Calculated properties

Task: estimate the SCAN+rVV10 result for a neutral Hf vacancy defect (VHf) in hexagonal Mg₃Hf₃Zr [No. 176] (calculated in a cell of 28 atoms).
Answer: density of states within about 0.4 eV of the Fermi level 0.854 states/eV per atom

Task: estimate the DFT-HSE06 result for hexagonal Cu₃Sn [No. 194].
Answer: density of states within about 0.4 eV of the Fermi level 0.211 states/eV per atom